Simulation summary

## AlGaSe2 (Cm), on the lattice of AlGaTe2
HSE06+D3 results
electron band mass: 0.19 m0

## CsRb₂ReO₄ (P-42c)
PBEsol results
electron band mass: 2.55 m0

## AlGaN₂ (P3m1), uniaxial [0001] strain of +2.4%, laterally clamped
PBEsol results
electron band mass: 0.22 m0

## CuScSe₂ (P3m1)
r2SCAN results
electron band mass: 0.76 m0

## indium niobate (P2/c), +1.5% strain applied along the [010] axis
LDA results
remark: doubtful
electron band mass: 1.09 m0

## BiAlCl₆ (R-3)
r2SCAN results
electron band mass: 1.01 m0

## thortveitite-type zinc pyrovanadate, under biaxial strain of -4.5% in the (001) plane
r2SCAN results
electron band mass: 1.39 m0

## Cs₄Au₂PAs (Amm2)
TM results
electron band mass: 0.36 m0